DFT results

platinum palladium silicide (PtPdSi4) in P4/mmm, tetragonal | hybrid DFT (HSE06) | electronic DOS in a window of about ±0.2 eV centered on the Fermi energy 0.230 states/eV per atom
titanium carbide (Ti3C2) in C2/m, monoclinic | DFT (r2SCAN) | calculated E_gap 0.00 eV
MgZr2Rh in P4mm, at 6 GPa | HISS (remark: without LO-TO splitting) | ω_max(Γ) 318 cm^-1
Ti2Rh intermetallic in I4/mmm, tetragonal | DFT (r2SCAN) | phonon resistivity ρph perpendicular to c at room temperature 8.214 μΩ-cm | c-axis electron-phonon resistivity at room temperature 16.00 μΩ-cm | dimensionless electron–phonon coupling λel-ph 0.160 | electron mean free path λ (300 K) 15.77 nm
Pd3Ag intermetallic in Cmmm, orthorhombic | hybrid DFT (HSE06) | calculated E_gap 0.00 eV
CsCl-type TiRu, shear strain of +6.75% between the [001] and [110] directions | vdW-DF2 | lowest optical phonon frequency at Γ (imaginary shown as negative) 182.9 cm^-1
molybdenum tantalum aluminum carbide (MoTaAlC) in P-6m2, hexagonal | DFT (PBEsol) | electrical resistivity at 300 K 20.9 μΩ-cm
zirconium niobium nitride (ZrNb2N) in P4/nmm, tetragonal | PET-OMAD-S (machine-learned potential) | ΔHf -0.94 eV per atom
TiAuIn2 intermetallic in P4/mmm, tetragonal, uniaxial [001] strain of -1.2% | WC | electronic DOS in a window of about ±0.2 eV centered on the Fermi energy 0.541 states/eV per atom | average electron speed at the Fermi level 4.321 10⁵ m/s
VGe2I6 in C2/m, monoclinic | N12 | hole effective mass (harmonic mean over directions) 1.417 m_e | largest local magnetic moment (spin contribution) 2.575 Bohr magnetons
layered perovskite K2SrTa2O7 | DFT (r2SCAN) (remark: without LO-TO splitting) | ω_max(Γ) 810 cm^-1
Ag2HgGeTe4 in I-42m, tetragonal | BLYP+D3(BJ) | average volume per atom 32.5 Å³/atom
Rb2BaSnI6 in R3 | DFT (r2SCAN) | ρ_calc 3.846 g/cm3 | mean nearest-neighbour distance 3.312 Å | lattice constant a 8.923 Å | unit-cell edge length c 22.32 Å | mean interatomic distance between rubidium and its 6 nearest neighbouring atoms 3.737 Å
hexagonal close-packed argon, at p = 8 GPa | HSE06+D3 | calculated E_gap 11.28 eV; vs experiment: Ar (solid) at ambient pressure: band gap = 14.2 eV (between occupied and unoccupied single-particle bands)
ordered Mg0.5Cd0.5O in R-3m, rhombohedral | DFT (r2SCAN) | lattice constant a 3.140 Å | unit-cell edge length c 15.75 Å | ρ_calc 6.248 g/cm3 | mean nearest-neighbour distance 2.192 Å
potassium gold sulfide (KAuS3) in C2/c, monoclinic | DFT-LDA (remark: doubtful: it includes the strain energy of another functional's geometry) | ΔHf -0.46 eV per atom
lanthanum iridium antimonide (LaIrSb2) in P4/nmm, tetragonal | BLYP (remark: doubtful: it relaxed to a cell whose proportions differ from the given one's by over 8%) | average volume per atom 27.4 Å³/atom
Ca2N2F in C2/c, monoclinic, (001) in-plane biaxial strain of +2% | hybrid DFT (HSE06) | average volume per atom 15.3 Å³/atom
tungsten carbide (W2C3) in P6_3/mmc, hexagonal | r2SCAN+D3(BJ) | electronic DOS in a window of about ±0.2 eV centered on the Fermi energy 0.151 states/eV per atom
ordered Zr0.5Ti0.5Si in P2_1/m, monoclinic | hybrid DFT (HSE06) (remark: doubtful: it includes the strain energy of another functional's geometry) | ΔHf -0.89 eV per atom
CuAl7 intermetallic in C2/m, monoclinic | AM05 | average volume per atom 15.4 Å³/atom
cadmium hafnium oxide (Cd6HfO8) in Fm-3m, cubic, keeping the Ca6HfO8 lattice | DFT (r2SCAN) | calculated lowest direct band-gap energy E_dir 0.617 eV
thortveitite-type indium digermanate | hybrid DFT (HSE06) | calculated E_gap 3.89 eV; vs experiment: band gap = 4.43 eV
ordered PbCdS1.5Te0.5 in Pm, monoclinic, uniaxial [010] strain of +4.5% | DFT-LDA | strain energy per atom 6.327 meV per atom | uniaxial stress (tension positive) 1.572 GPa